Simulation summary

AlAu₂Mg (space group P4/mmm) / r2SCAN / density of states within about 0.2 eV of the Fermi level 0.245 states/eV per atom / mean Fermi velocity 12.92 10⁵ m/s / shear modulus (Hill average) 32.93 GPa / Young's modulus (Hill average) 90.30 GPa / elastic constant C11 184.4 GPa / elastic constant C12 64.88 GPa
ZrNb3C2N2 (space group P3m1) / vdW-DF-cx / density of states within about 0.2 eV of the Fermi level 0.627 states/eV per atom
AlAg₂ (space group Cmmm) / PET-MAD-S 1.6 (machine-learned potential) (remark: without LO-TO splitting) / highest zone-center phonon frequency 235 cm⁻¹
MoTaCN (space group P31m) / PBEsol / volume 11.1 Å³ per atom
CrVB₂ (space group Amm2) / HSE06 / lowest optical phonon at the zone centre (negative if imaginary) 276.8 cm⁻¹
GePb₂Te₃ (space group P3̄m1), at 4 GPa / LDA / lowest optical phonon at the zone centre (negative if imaginary) 40.91 cm⁻¹
As₂Se₃ (space group C2/m), +3% uniaxial strain along [100], other dimensions held / rVV10 / lowest optical phonon at the zone centre (negative if imaginary) 44.11 cm⁻¹
delafossite CoPtO₂, +1.2% biaxial strain in the (0001) plane / r2SCAN / strain normal to the (0001) plane -0.518 %